DFT results

At the PBEsol level, spinel MgIn2O4 (space group Fd-3m) shows an electron effective mass of 0.24 m_e.
According to PBE, a KCaCO3F(11-20) slab (space group No. 187) (5.2 Å film) has an electron affinity χ of 1.75 eV.
At the PET-OMAD-S (machine-learned potential) level, Ge2Si (space group No. 12) shows a V/N of 21.7 A^3/atom.
According to PBE, substitutional iridium on the ruthenium site (next to 1 Ge, 6 Ru and 6 Si) in ordered RuGe0.25Si0.75 (space group No. 146) (1 in 16) has a calculated E_LUMO − E_HOMO of 0.000 eV.
At the HSE06@PBE level, MgZn5O6 (space group No. 157) shows a calculated E_gap of 2.99 eV.
At the PBEsol level, a neutral indium antisite on the copper site in CuAgIn2S4 (space group No. 115) (32-atom cell, from the pure elements) (remark: doubtful) shows an energy of formation of 1.60 eV.
At the PET-OMAD-S+D3(BJ) (machine-learned potential) level, the (100) surface of IrSbTe (space group Pca21) (6.4 Å film) shows a surface formation energy of 1.64 J/m².
According to PBE+SOC, HfZr3CN3 (space group No. 38) has a D(E) averaged from about 0.4 eV below to about 0.4 eV above E_F of 0.288 states/eV per atom.